Computed values

monoclinic Zn₂Ca₃P₄ (#12)
functional: DFT (r2SCAN)
mean distance from the Ca site to its 12 nearest neighbours: 3.165 Å